r2SCAN ΔSCF predicts that S on O's site next to Zr on Hf's site in monoclinic HfO2 (P21/c) (charge +2, on the O site with 3 Hf at 2.04 to 2.14 Å, atom: S with 1 O at 1.71 Å, 1 Zr at 2.50 Å and 4 Hf at 2.51 to 3.34 Å, part of the defect) (remark: such values missed their lab check, which had only other elements) has a core-level S 2p binding-energy shift (relative to S on O's site at charge 0) of 3.13 eV, an initial-state part of the S 2p shift (relative to S on O's site at charge 0) of 3.09 eV and a final-state (screening) part of the S 2p shift (relative to S on O's site at charge 0) of 0.04 eV.